Calculated properties

1. InAuCuZr₃ (P4/mmm), superlattice period 1 + 1: BEEF-vdW formation energy from the elements -0.27 eV/atom
2. SnGeSe₄ (I-4), superlattice period 3 + 3: DFT (r2SCAN) mass density 4.634 g/cm3, mean nearest-neighbour distance 2.439 Å, a-axis length 6.013 Å, cell parameter along the c axis 30.16 Å, mean interatomic distance between germanium and its 4 nearest neighbouring atoms 2.373 Å, mean interatomic distance between tin and its 4 nearest neighbouring atoms 2.548 Å
3. CdSSe₂ (C2/m): SevenNet-0 (machine-learned potential) formation energy from the elements -0.02 eV/atom
4. Ba₂Sr₂SbBiO (Cm), superlattice period 2 + 2: DFT (r2SCAN) average volume per atom 34.5 Å3/atom
5. TiFeIrGa (F-43m): PET-OMat-S (machine-learned potential) average volume per atom 13.5 Å3/atom
6. GaAlPdLa (C2/m), superlattice period 2 + 2: DFT (r2SCAN) formation energy from the elements -0.82 eV/atom
7. CdHgSe2 (R-3m): HSE12s+SOC computed band gap 0.00 eV
8. chalcopyrite CuBSe₂ (I-42d): DFT (PBEsol) median photon energy of the optical transitions 4.488 eV
9. Sn₃SSeTe (Imm2): hybrid DFT (HSE06) average volume per atom 28.5 Å3/atom
10. SnNi₆Sb (P-6m2), superlattice period 1 + 1: SCAN (remark: doubtful: it includes the strain energy of another functional's geometry) formation energy from the elements -0.12 eV/atom
11. Zn₂Ca₃Sr₃ (Pmma), superlattice period 2 + 2: DFT (r2SCAN) average volume per atom 37.6 Å3/atom
12. MoPt (Pmma): hybrid DFT (HSE06) DOS within ~0.4 eV of EF 0.438 states/eV per atom